Relaxed structures from a DFT study of these cases:
- S on N's site with added H near the interface of Si3N4 on the polar faces of GaN
- S on N's site near the interface of Si3N4 on the polar faces of GaN

They can include metastable forms and reference structures, such as a clean host or a free molecule. Learned potentials proposed many of the starting structures, and made any amorphous part.

A periodic cell (Ga75H21N145SSi50, net moment 1 μB), relaxed in r2SCAN:
292
Lattice="11.4786 0 0 -0.4415 11.4701 0 -0.2932 -0.2245 23.9293" pbc="T T T"
H 7.201 10.329 0.005
N 10.161 1.234 0.424
N 0.034 6.629 0.53
N 9.181 4.401 0.668
N 1.688 0.437 0.817
N 6.99 1.967 0.783
N 3.837 2.715 0.831
N 0.762 3.563 0.824
N 6.128 4.979 0.751
N 3.061 5.772 0.841
N 2.17 8.859 0.801
N 10.536 9.637 0.761
N 4.301 11.094 0.778
N 8.299 7.357 0.912
N 5.255 8.079 0.871
N 7.407 10.412 0.99
Ga 8.735 2.498 1.24
Ga 0.401 1.676 1.345
Ga 1.792 7.031 1.334
Ga 10.133 7.84 1.324
Ga 9.224 10.978 1.283
Ga 6.524 0.281 1.447
Ga 3.37 0.903 1.446
Ga 5.69 3.171 1.398
Ga 10.947 4.869 1.397
Ga 7.843 5.556 1.435
Ga 4.752 6.262 1.398
Ga 0.846 10.186 1.351
Ga 2.582 4.087 1.451
Ga 6.988 8.623 1.526
Ga 3.913 9.34 1.481
N 0.356 1.738 3.323
N 8.793 2.508 3.258
N 10.966 4.819 3.315
N 1.708 7.094 3.321
N 10.104 7.849 3.299
N 0.825 10.129 3.327
N 9.21 10.951 3.264
N 6.531 0.2 3.398
N 3.474 0.95 3.396
N 5.652 3.259 3.358
N 2.57 4.004 3.395
N 7.868 5.54 3.353
N 4.816 6.318 3.37
N 6.987 8.624 3.432
N 3.904 9.367 3.401
Ga -0.029 6.582 3.948
Ga 8.318 7.329 3.949
Ga 10.534 9.68 3.907
Ga 1.684 0.452 3.975
Ga 10.088 1.244 3.977
Ga 7.012 1.999 3.954
Ga 3.9 2.735 4.017
Ga 0.805 3.503 3.984
Ga 9.209 4.268 3.966
Ga 6.098 5.026 4.004
Ga 3.029 5.806 3.969
Ga 5.221 8.086 4.043
Ga 2.118 8.865 4.005
Ga 7.456 10.431 3.992
Ga 4.342 11.159 4.048
N 10.094 1.23 5.948
N 7.009 1.988 5.928
N 0.815 3.506 5.945
N 9.217 4.281 5.926
N 6.113 5.03 5.95
N 3.026 5.803 5.939
N -0.039 6.557 5.902
N 8.306 7.336 5.897
N 10.536 9.684 5.873
N 1.692 0.459 5.953
N 3.903 2.744 5.97
N 5.219 8.098 5.982
N 2.12 8.877 5.965
N 7.461 10.413 5.955
N 4.345 11.159 5.995
Ga 10.101 7.871 6.271
Ga 7.878 5.547 6.544
Ga 6.563 0.21 6.596
Ga 3.45 0.968 6.612
Ga 0.383 1.73 6.617
Ga 8.763 2.498 6.579
Ga 5.673 3.241 6.583
Ga 2.58 4.022 6.594
Ga 10.985 4.778 6.572
Ga 4.788 6.3 6.589
Ga 1.722 7.084 6.578
Ga 6.993 8.631 6.561
Ga 3.887 9.376 6.605
Ga 0.808 10.161 6.614
Ga 9.219 10.922 6.602
N 8.75 2.525 8.538
N 5.663 3.225 8.54
N 11.01 4.74 8.539
N 7.849 5.533 8.493
N 4.809 6.291 8.544
N 1.774 7.08 8.534
S 10.118 7.94 8.538
N 6.943 8.649 8.517
N 6.553 0.195 8.564
N 3.467 0.979 8.574
N 0.396 1.716 8.601
N 2.586 4.017 8.563
N 3.868 9.37 8.55
N 0.846 10.191 8.605
N 9.208 10.965 8.579
Ga 9.207 4.311 9.143
Ga 5.185 8.099 9.148
Ga 10.074 1.285 9.205
Ga 6.993 1.979 9.192
Ga 3.907 2.75 9.223
Ga 6.107 4.985 9.164
Ga 3.061 5.785 9.206
Ga 0.141 6.412 9.229
Ga 8.073 7.282 9.207
Ga 2.127 8.867 9.244
Ga 7.447 10.409 9.205
Ga 4.326 11.146 9.179
Ga 1.753 0.479 9.299
Ga 0.856 3.475 9.255
Ga 10.617 9.984 9.447
N 9.2 4.351 11.068
N 6.144 4.985 11.117
N -0.036 6.613 11.105
N 8.32 7.372 11.079
N 5.243 8.052 11.086
N 4.28 11.096 11.12
N 10.063 1.252 11.151
N 6.996 1.964 11.164
N 3.904 2.76 11.183
N 3.014 5.8 11.153
N 2.144 8.833 11.201
N 7.44 10.397 11.173
N 1.737 0.437 11.299
N 0.834 3.521 11.256
N 10.565 9.784 11.403
Ga 6.48 0.158 11.721
Ga 8.771 2.572 11.714
Ga 10.962 4.845 11.7
Ga 4.804 6.254 11.719
Ga 10.096 7.904 11.732
Ga 6.984 8.607 11.741
Ga 5.674 3.22 11.793
Ga 7.863 5.61 11.76
Ga 3.933 9.288 11.771
Ga 3.513 0.975 11.876
Ga 0.353 1.709 11.876
Ga 2.61 4.05 11.937
Ga 1.7 7.05 11.856
Ga 9.109 11.031 11.941
Ga 0.96 10.116 12.072
H 0.188 1.52 13.411
N 6.102 -0.031 13.549
H 3.871 1.156 13.479
N 8.939 2.953 13.568
N 10.791 5.193 13.618
N 5.013 6.1 13.612
N 9.998 7.81 13.628
N 6.982 8.279 13.616
N 8.077 5.772 13.666
N 2.951 4.271 13.809
N 1.407 7.125 13.766
N 4.063 8.674 13.764
N 5.58 3.139 13.867
N 9.02 -0.005 13.962
H -0.02 4.529 14.045
N 1.588 9.812 13.989
H 6.55 3.376 14.105
Si 9.145 4.569 14.113
H 4.269 9.611 14.146
Si 8.403 7.419 14.164
Si 5.496 7.603 14.215
Si -0.217 6.834 14.28
Si 4.56 4.642 14.362
H 0.444 2.649 14.463
Si 2.393 8.328 14.51
H 9.318 10.969 14.512
Si 5.547 1.307 14.552
Si 6.947 11.175 14.635
Si 8.814 1.717 14.732
N 0.551 3.388 15.165
N 7.227 1.371 15.275
Si 2.176 3.895 15.276
Si 0.898 10.591 15.272
N 1.515 0.8 15.509
N 10.671 10.631 15.687
N 3.369 2.723 15.849
N 9.199 4.316 15.776
N 4.641 0.431 15.908
N 10.088 1.827 15.921
N 5.697 7.636 15.923
N 8.476 7.862 15.865
N 6.583 10.165 15.936
N -0.386 6.785 16.025
N 4.711 4.821 16.092
Si 10.614 3.447 16.19
N 2.807 8.031 16.192
Si -0.109 0.795 16.287
Si 3.016 1.163 16.286
H 9.047 5.105 16.391
N 1.955 5.246 16.403
Si 7.04 8.582 16.451
Si 9.808 7.581 16.91
Si 4.38 7.916 16.921
N 1.293 10.024 16.912
Si 5.266 10.853 16.928
Si 4.54 3.327 16.982
H 6.414 2.037 17.053
Si 3.451 5.382 17.208
Si 0.504 5.744 17.161
Si -0.361 10.191 17.312
N 4.252 9.565 17.547
N 11.079 4.201 17.623
Si 2.514 9.159 17.618
N 5.694 2.341 17.716
H 6.815 6.036 17.838
N 2.587 1.341 17.93
N -0.146 0.31 18.008
N 10.307 8.908 17.951
N 9.399 6.427 18.094
N 4.069 6.683 18.111
N 6.857 0.109 18.176
N 3.498 3.988 18.198
N 7.091 8.757 18.161
H 2.044 0.601 18.348
N 0.609 6.739 18.594
H 8.738 2.133 18.66
Si 7.928 5.982 18.798
Si 2.67 2.72 18.936
Si 7.374 10.351 18.886
N 9.642 2.197 19.122
Si 10.062 3.877 19.059
Si 5.916 1.263 19.151
N 8.356 4.416 19.335
N 2.109 8.839 19.346
Si 10.361 0.677 19.423
Si 10.57 6.503 19.378
N 8.98 10.663 19.508
Si 6.504 8.115 19.726
Si 10.112 9.289 19.655
Si 4.281 6.264 19.833
Si 1.609 7.257 19.948
N 4.978 -0.077 19.951
N 1.296 3.018 19.96
N 3.812 2.289 20.118
N 10.93 4.969 20.08
N 5.431 4.889 20.163
N 2.569 5.848 20.275
N 7.499 6.85 20.251
N 9.901 7.762 20.322
N 4.897 7.912 20.279
N 6.64 9.745 20.321
N 6.401 2.462 20.365
Si 7.115 4.026 20.433
N 2.143 0.309 20.507
Si 1.128 4.643 20.612
N -0.027 9.88 20.609
Si 1.719 10.055 20.592
Si 3.776 0.73 20.794
Si 4.896 3.356 20.751
Si 4.782 9.728 20.807
N 10.991 0.927 21.13
Si 1.131 1.589 21.05
H -0.385 10.698 21.12
Si 8.695 7.363 21.472
H 0.17 8.226 21.522
N 0.709 7.36 21.56
N 3.139 9.869 21.681
Si 7.263 10.089 21.918
N 8.363 0.281 22.137
N 7.363 4.294 22.167
N 0.777 4.823 22.318
N 8.207 8.74 22.319
N 4.515 3.631 22.406
N 9.547 6.019 22.357
N 5.531 10.142 22.405
H 7.563 0.821 22.49
N 4.08 0.934 22.469
Si 9.804 1.254 22.492
N 1.677 2.296 22.529
N 10.122 3.03 22.505
H 5.495 6.115 22.551
Si -0.162 6.231 22.643
Si 8.969 4.388 22.825
Si 5.784 4.718 22.933
Si 3.427 2.401 23.04
Si 0.381 3.345 23.034
Si 4.052 10.825 22.96
H 1.946 8.634 23.709
H 10.169 9.393 23.668
H 7.952 7.288 23.83
H 4.991 7.908 23.78

A periodic cell (Ga75H21N145SSi50, charge +1), relaxed in r2SCAN:
292
Lattice="11.4786 0 0 -0.4415 11.4701 0 -0.2932 -0.2245 23.9293" pbc="T T T"
H 7.204 10.331 0.009
N 10.159 1.237 0.434
N 0.032 6.629 0.54
N 9.182 4.402 0.675
N 1.687 0.44 0.828
N 6.991 1.969 0.796
N 3.838 2.716 0.835
N 0.762 3.564 0.829
N 6.127 4.982 0.754
N 2.169 8.86 0.806
N 10.536 9.639 0.768
N 4.302 11.096 0.781
N 3.06 5.774 0.852
N 8.3 7.358 0.919
N 5.256 8.081 0.877
N 7.408 10.414 0.995
Ga 8.736 2.501 1.238
Ga 0.401 1.68 1.346
Ga 1.791 7.033 1.335
Ga 10.132 7.841 1.325
Ga 9.222 10.981 1.284
Ga 6.523 0.281 1.445
Ga 3.372 0.906 1.445
Ga 5.689 3.175 1.397
Ga 10.948 4.869 1.397
Ga 7.842 5.556 1.435
Ga 4.752 6.264 1.398
Ga 0.846 10.187 1.351
Ga 2.582 4.086 1.452
Ga 6.988 8.625 1.526
Ga 3.913 9.342 1.481
N 0.355 1.739 3.329
N 8.794 2.508 3.264
N 10.966 4.82 3.318
N 1.707 7.096 3.326
N 10.103 7.849 3.304
N 0.825 10.129 3.331
N 9.209 10.952 3.269
N 6.531 0.201 3.401
N 3.473 0.951 3.399
N 5.651 3.26 3.361
N 2.569 4.005 3.398
N 7.868 5.54 3.356
N 4.816 6.32 3.373
N 6.987 8.625 3.435
N 3.904 9.368 3.404
Ga 7.011 2 3.949
Ga -0.029 6.582 3.948
Ga 8.316 7.329 3.947
Ga 10.534 9.681 3.905
Ga 1.684 0.453 3.972
Ga 10.089 1.244 3.978
Ga 3.9 2.736 4.015
Ga 0.806 3.505 3.982
Ga 9.209 4.269 3.964
Ga 6.096 5.028 4.003
Ga 3.029 5.807 3.965
Ga 5.221 8.087 4.041
Ga 2.117 8.866 4.005
Ga 7.454 10.432 3.99
Ga 4.342 11.16 4.046
N 7.008 1.988 5.926
N 0.813 3.508 5.944
N 9.216 4.282 5.926
N 6.111 5.031 5.949
N 3.024 5.804 5.938
N -0.042 6.559 5.903
N 8.306 7.337 5.897
N 10.533 9.684 5.872
N 1.689 0.458 5.953
N 10.092 1.23 5.951
N 3.901 2.744 5.969
N 5.218 8.099 5.982
N 2.118 8.877 5.965
N 7.46 10.414 5.955
N 4.344 11.16 5.995
Ga 10.1 7.873 6.27
Ga 7.876 5.548 6.541
Ga 6.561 0.21 6.592
Ga 3.45 0.968 6.609
Ga 0.382 1.731 6.613
Ga 8.76 2.499 6.576
Ga 5.671 3.241 6.579
Ga 2.58 4.023 6.59
Ga 10.983 4.779 6.57
Ga 4.786 6.3 6.586
Ga 1.72 7.084 6.576
Ga 6.991 8.631 6.559
Ga 3.886 9.376 6.602
Ga 0.805 10.16 6.61
Ga 9.217 10.922 6.601
N 8.749 2.526 8.533
N 5.662 3.224 8.534
N 11.009 4.739 8.535
N 7.847 5.533 8.489
N 4.809 6.289 8.54
N 1.772 7.078 8.53
S 10.116 7.938 8.536
N 6.941 8.649 8.514
N 3.865 9.369 8.546
N 6.553 0.194 8.559
N 3.466 0.977 8.567
N 0.394 1.715 8.595
N 2.584 4.016 8.557
N 0.84 10.188 8.599
N 9.207 10.964 8.577
Ga 9.205 4.312 9.141
Ga 5.182 8.098 9.144
Ga 10.071 1.286 9.201
Ga 6.992 1.979 9.189
Ga 3.906 2.749 9.219
Ga 6.106 4.982 9.162
Ga 3.061 5.784 9.203
Ga 0.139 6.412 9.226
Ga 8.072 7.281 9.203
Ga 2.125 8.866 9.239
Ga 7.444 10.408 9.204
Ga 4.324 11.145 9.177
Ga 1.752 0.475 9.288
Ga 0.856 3.475 9.251
Ga 10.613 9.979 9.442
N 10.061 1.251 11.143
N 9.199 4.351 11.062
N 6.14 4.981 11.113
N 3.012 5.799 11.148
N -0.038 6.611 11.099
N 8.316 7.371 11.073
N 5.24 8.051 11.079
N 4.277 11.094 11.113
N 6.994 1.964 11.156
N 3.898 2.757 11.172
N 0.832 3.52 11.247
N 2.139 8.832 11.193
N 7.435 10.399 11.17
N 1.724 0.429 11.27
N 10.558 9.782 11.392
Ga 6.472 0.162 11.722
Ga 8.769 2.573 11.71
Ga 10.96 4.843 11.7
Ga 4.801 6.253 11.718
Ga 10.093 7.899 11.73
Ga 6.98 8.605 11.738
Ga 5.666 3.213 11.79
Ga 7.86 5.608 11.759
Ga 3.93 9.287 11.767
Ga 3.495 0.968 11.875
Ga 0.353 1.706 11.866
Ga 2.61 4.048 11.936
Ga 1.699 7.048 11.854
Ga 9.104 11.032 11.937
Ga 0.957 10.115 12.065
H 0.204 1.502 13.399
H 3.749 1.114 13.451
N 6.107 -0.002 13.552
N 8.945 2.953 13.561
N 10.793 5.194 13.613
N 5.017 6.101 13.608
N 9.998 7.812 13.622
N 6.982 8.282 13.61
N 8.078 5.772 13.661
N 2.953 4.275 13.803
N 1.407 7.126 13.759
N 4.062 8.68 13.753
N 9.031 -0.011 13.946
N 5.581 3.131 13.869
H -0.019 4.529 14.045
N 1.579 9.814 13.975
H 6.553 3.381 14.093
Si 9.148 4.57 14.111
H 4.266 9.615 14.141
Si 8.403 7.421 14.163
Si 5.496 7.606 14.212
Si -0.216 6.836 14.279
Si 4.559 4.646 14.365
H 0.45 2.65 14.466
Si 2.391 8.332 14.504
H 9.33 10.965 14.504
Si 5.601 1.326 14.59
Si 6.959 11.17 14.629
Si 8.836 1.717 14.727
N 0.553 3.395 15.159
N 7.259 1.369 15.288
Si 2.178 3.901 15.275
Si 0.898 10.595 15.267
N 1.522 0.802 15.508
N 10.672 10.637 15.683
N 3.373 2.732 15.847
N 9.201 4.314 15.772
N 4.658 0.45 15.907
N 10.102 1.829 15.915
N 5.697 7.642 15.918
N 8.475 7.862 15.862
N 6.59 10.167 15.932
N -0.386 6.787 16.022
N 4.713 4.828 16.092
Si 10.619 3.451 16.19
N 2.809 8.036 16.183
Si -0.099 0.798 16.291
Si 3.023 1.171 16.283
H 9.04 5.099 16.389
N 1.956 5.253 16.398
Si 7.042 8.583 16.452
Si 9.808 7.582 16.909
Si 4.38 7.922 16.917
N 1.291 10.022 16.902
Si 5.274 10.859 16.929
Si 4.542 3.335 16.987
H 6.432 2.06 17.074
Si 3.45 5.388 17.208
Si 0.505 5.748 17.161
Si -0.362 10.191 17.308
N 4.251 9.572 17.539
N 11.083 4.205 17.623
Si 2.514 9.164 17.616
N 5.698 2.354 17.724
H 6.815 6.038 17.841
N 2.593 1.345 17.928
N 10.305 8.91 17.949
N -0.141 0.31 18.009
N 9.4 6.427 18.093
N 4.068 6.69 18.109
N 6.857 0.114 18.177
N 3.496 3.995 18.199
N 7.09 8.761 18.16
H 2.054 0.602 18.346
N 0.609 6.744 18.593
H 8.738 2.136 18.672
Si 7.929 5.983 18.8
Si 2.672 2.723 18.937
Si 7.376 10.354 18.888
N 9.647 2.199 19.123
Si 10.065 3.88 19.061
Si 5.914 1.266 19.157
N 8.359 4.417 19.339
N 2.111 8.844 19.344
Si 10.364 0.678 19.423
Si 10.57 6.506 19.378
N 8.982 10.666 19.509
Si 6.505 8.118 19.726
Si 10.113 9.29 19.654
Si 4.281 6.268 19.833
Si 1.61 7.262 19.948
N 4.979 -0.076 19.955
N 1.3 3.021 19.965
N 3.819 2.29 20.116
N 10.933 4.972 20.082
N 5.432 4.893 20.168
N 2.569 5.853 20.276
N 7.501 6.853 20.253
N 9.902 7.764 20.323
N 4.897 7.916 20.279
N 6.643 9.747 20.323
N 6.404 2.464 20.372
Si 7.117 4.028 20.436
N 2.145 0.312 20.508
Si 1.131 4.647 20.614
N -0.025 9.883 20.607
Si 1.72 10.058 20.592
Si 3.778 0.732 20.796
Si 4.898 3.359 20.754
Si 4.783 9.728 20.808
N 10.992 0.93 21.136
Si 1.133 1.591 21.053
H -0.384 10.699 21.119
Si 8.696 7.366 21.474
H 0.169 8.229 21.526
N 0.709 7.364 21.566
N 3.14 9.87 21.685
Si 7.265 10.089 21.92
N 8.365 0.282 22.142
N 7.363 4.297 22.173
N 0.779 4.826 22.323
N 8.209 8.741 22.327
N 4.515 3.634 22.41
N 9.548 6.022 22.364
N 5.533 10.143 22.41
H 7.561 0.826 22.477
N 4.08 0.937 22.473
Si 9.804 1.258 22.49
N 1.677 2.296 22.536
N 10.123 3.032 22.512
H 5.495 6.122 22.557
Si -0.162 6.232 22.643
Si 8.97 4.391 22.828
Si 5.784 4.723 22.932
Si 3.428 2.403 23.042
Si 0.382 3.347 23.036
Si 4.053 10.826 22.959
H 1.945 8.635 23.714
H 10.165 9.393 23.676
H 7.956 7.29 23.836
H 4.991 7.911 23.786

A periodic cell (Ga75H21N145SSi50, charge +1), relaxed in HSE06:
292
Lattice="11.4786 0 0 -0.4415 11.4701 0 -0.2932 -0.2245 23.9293" pbc="T T T"
H 7.204 10.326 0.01
N 10.16 1.236 0.435
N 0.029 6.629 0.533
N 9.183 4.402 0.672
N 1.687 0.438 0.848
N 6.993 1.967 0.817
N 3.839 2.715 0.832
N 0.763 3.563 0.825
N 6.128 4.981 0.751
N 2.168 8.859 0.814
N 10.535 9.638 0.778
N 4.304 11.091 0.776
N 3.058 5.773 0.873
N 8.302 7.358 0.922
N 5.257 8.079 0.885
N 7.408 10.41 0.994
Ga 8.739 2.5 1.24
Ga 0.402 1.681 1.348
Ga 1.787 7.032 1.338
Ga 10.133 7.84 1.33
Ga 9.221 10.979 1.288
Ga 6.524 0.275 1.448
Ga 3.377 0.904 1.444
Ga 5.688 3.176 1.398
Ga 10.95 4.868 1.392
Ga 7.842 5.556 1.432
Ga 4.754 6.261 1.402
Ga 0.845 10.185 1.362
Ga 2.581 4.081 1.453
Ga 6.989 8.623 1.532
Ga 3.913 9.341 1.484
N 0.353 1.739 3.331
N 8.796 2.507 3.267
N 10.966 4.819 3.315
N 1.705 7.094 3.329
N 10.103 7.846 3.31
N 0.824 10.127 3.339
N 9.208 10.95 3.273
N 6.531 0.196 3.404
N 3.476 0.948 3.4
N 5.651 3.259 3.363
N 2.568 4 3.4
N 7.869 5.538 3.355
N 4.818 6.318 3.377
N 6.988 8.623 3.44
N 3.904 9.366 3.408
Ga 7.011 1.997 3.946
Ga 8.315 7.326 3.95
Ga 10.533 9.68 3.91
Ga 1.685 0.453 3.97
Ga 10.089 1.242 3.98
Ga 3.9 2.734 4.016
Ga 0.805 3.503 3.983
Ga 9.21 4.268 3.964
Ga 6.098 5.025 4.005
Ga 3.029 5.804 3.962
Ga -0.029 6.578 3.95
Ga 5.221 8.085 4.044
Ga 2.118 8.863 4.008
Ga 7.454 10.429 3.994
Ga 4.342 11.158 4.049
N 7.008 1.985 5.926
N 0.812 3.505 5.946
N 9.216 4.28 5.927
N 3.024 5.802 5.938
N -0.043 6.556 5.905
N 8.306 7.333 5.9
N 10.532 9.681 5.876
N 1.69 0.456 5.954
N 10.092 1.227 5.953
N 3.901 2.741 5.97
N 6.112 5.028 5.951
N 5.218 8.096 5.985
N 2.118 8.874 5.969
N 7.46 10.411 5.959
N 4.345 11.156 5.997
Ga 10.099 7.869 6.268
Ga 7.876 5.545 6.543
Ga 6.561 0.208 6.594
Ga 3.45 0.965 6.609
Ga 0.382 1.728 6.612
Ga 8.76 2.496 6.575
Ga 5.671 3.238 6.579
Ga 2.58 4.02 6.589
Ga 10.983 4.776 6.572
Ga 4.785 6.296 6.587
Ga 1.72 7.08 6.577
Ga 6.991 8.628 6.562
Ga 3.886 9.372 6.604
Ga 0.805 10.157 6.61
Ga 9.217 10.919 6.604
N 8.748 2.522 8.534
N 5.662 3.22 8.534
N 11.009 4.737 8.536
N 7.847 5.53 8.492
N 4.808 6.285 8.542
N 1.77 7.074 8.531
S 10.116 7.935 8.537
N 6.941 8.645 8.518
N 3.865 9.365 8.548
N 6.554 0.191 8.561
N 3.467 0.973 8.568
N 0.394 1.712 8.595
N 2.584 4.013 8.557
N 0.837 10.183 8.599
N 9.207 10.96 8.581
Ga 9.204 4.308 9.142
Ga 5.182 8.094 9.146
Ga 10.071 1.283 9.199
Ga 6.991 1.976 9.189
Ga 3.906 2.745 9.217
Ga 0.856 3.472 9.248
Ga 6.105 4.978 9.163
Ga 3.061 5.78 9.204
Ga 0.139 6.408 9.228
Ga 8.07 7.277 9.206
Ga 2.123 8.863 9.238
Ga 7.444 10.405 9.207
Ga 4.325 11.141 9.178
Ga 1.751 0.471 9.284
Ga 10.613 9.977 9.446
N 10.06 1.248 11.142
N 9.2 4.346 11.064
N 6.141 4.975 11.115
N 3.012 5.797 11.149
N -0.04 6.607 11.101
N 8.315 7.367 11.075
N 5.24 8.045 11.082
N 4.28 11.087 11.115
N 6.993 1.962 11.156
N 3.898 2.753 11.171
N 0.833 3.519 11.243
N 2.138 8.829 11.193
N 7.434 10.395 11.176
N 1.722 0.423 11.263
N 10.556 9.778 11.394
Ga 6.472 0.161 11.726
Ga 8.768 2.569 11.711
Ga 10.96 4.839 11.7
Ga 4.802 6.246 11.721
Ga 10.09 7.894 11.732
Ga 6.979 8.599 11.741
Ga 5.664 3.208 11.79
Ga 7.861 5.603 11.76
Ga 3.928 9.28 11.765
Ga 3.494 0.961 11.87
Ga 0.356 1.703 11.857
Ga 2.612 4.045 11.934
Ga 1.696 7.046 11.855
Ga 9.104 11.031 11.937
Ga 0.956 10.113 12.063
H 3.724 1.103 13.449
H 0.211 1.499 13.397
N 6.113 0.017 13.559
N 8.944 2.95 13.561
N 10.796 5.188 13.614
N 5.021 6.088 13.611
N 9.992 7.801 13.623
N 6.979 8.27 13.614
N 8.082 5.764 13.66
N 2.951 4.276 13.806
N 1.4 7.13 13.76
N 4.059 8.67 13.753
N 5.578 3.123 13.878
N 9.031 -0.004 13.953
H -0.02 4.525 14.049
N 1.577 9.812 13.976
H 6.547 3.378 14.098
Si 9.154 4.565 14.108
H 4.266 9.601 14.143
Si 8.399 7.41 14.165
Si 5.493 7.596 14.213
Si -0.221 6.83 14.278
Si 4.553 4.638 14.371
H 0.462 2.644 14.48
Si 2.387 8.332 14.504
H 9.328 10.975 14.511
Si 5.614 1.337 14.604
Si 6.96 11.181 14.636
Si 8.843 1.721 14.732
N 0.56 3.393 15.165
N 7.267 1.373 15.3
Si 2.181 3.907 15.281
Si 0.903 10.595 15.27
N 1.529 0.801 15.514
N 10.68 10.643 15.683
N 3.375 2.739 15.848
N 9.207 4.308 15.768
N 4.664 0.463 15.909
N 10.113 1.831 15.914
N 5.695 7.641 15.918
N 8.472 7.857 15.863
N 6.589 10.17 15.932
N -0.393 6.782 16.02
N 4.704 4.828 16.097
Si 10.625 3.452 16.189
N 2.809 8.037 16.184
Si -0.089 0.799 16.292
Si 3.028 1.177 16.285
H 9.044 5.091 16.387
N 1.951 5.253 16.406
Si 7.039 8.584 16.447
Si 9.806 7.579 16.908
Si 4.381 7.925 16.916
N 1.291 10.021 16.902
Si 5.276 10.863 16.929
Si 4.535 3.337 16.992
H 6.42 2.052 17.077
Si 3.444 5.391 17.212
Si 0.495 5.747 17.162
Si -0.361 10.192 17.306
N 4.248 9.575 17.529
N 11.078 4.211 17.623
Si 2.515 9.162 17.61
N 5.687 2.349 17.724
H 6.814 6.046 17.846
N 2.591 1.354 17.926
N 10.304 8.909 17.942
N -0.138 0.309 18.008
N 9.403 6.425 18.095
N 4.065 6.694 18.109
N 6.846 0.116 18.178
N 3.498 4 18.207
N 7.086 8.765 18.157
H 2.05 0.611 18.341
N 0.606 6.746 18.59
H 8.734 2.144 18.704
Si 7.932 5.987 18.803
Si 2.678 2.724 18.942
Si 7.37 10.358 18.882
N 9.657 2.206 19.12
Si 10.067 3.887 19.059
Si 5.9 1.272 19.158
N 8.361 4.422 19.343
N 2.114 8.842 19.338
Si 10.368 0.681 19.422
Si 10.572 6.51 19.38
N 8.981 10.67 19.498
Si 10.11 9.294 19.643
Si 6.505 8.12 19.721
Si 4.28 6.272 19.829
Si 1.607 7.261 19.939
N 4.982 -0.077 19.955
N 1.309 3.027 19.969
N 3.828 2.28 20.113
N 10.937 4.976 20.081
N 5.43 4.897 20.178
N 2.567 5.857 20.272
N 7.5 6.855 20.251
N 9.897 7.771 20.32
N 4.898 7.92 20.273
N 6.644 9.748 20.319
N 6.404 2.474 20.366
Si 7.113 4.041 20.436
N 2.144 0.314 20.502
Si 1.134 4.655 20.612
N -0.023 9.885 20.591
Si 1.722 10.059 20.578
Si 3.777 0.723 20.799
Si 4.901 3.356 20.755
Si 4.787 9.734 20.803
N 10.996 0.93 21.136
Si 1.136 1.596 21.05
H -0.379 10.7 21.105
N 0.698 7.359 21.547
Si 8.693 7.368 21.469
H 0.154 8.219 21.498
N 3.144 9.883 21.671
Si 7.268 10.086 21.915
N 8.374 0.275 22.146
N 7.363 4.299 22.171
N 0.778 4.826 22.321
N 8.203 8.736 22.326
N 4.516 3.628 22.409
N 9.545 6.021 22.358
N 5.535 10.143 22.402
H 7.568 0.823 22.461
N 4.077 0.934 22.474
Si 9.81 1.255 22.494
N 1.679 2.297 22.534
N 10.124 3.029 22.515
H 5.487 6.117 22.556
Si -0.168 6.229 22.633
Si 8.971 4.391 22.826
Si 5.783 4.718 22.928
Si 3.428 2.401 23.039
Si 0.381 3.347 23.032
Si 4.057 10.825 22.953
H 1.941 8.638 23.724
H 10.167 9.391 23.688
H 7.962 7.296 23.841
H 4.995 7.908 23.796
